Calculated properties

At the r2SCAN+rVV10 level, the m-ZrO2(-101) surface (P21/c phase) (with water at a chemical potential of -1.0 eV from a free molecule's energy at 0 K, lowest termination found) (remark: this method missed its lab check) shows a surface energy of 1.08 J/m².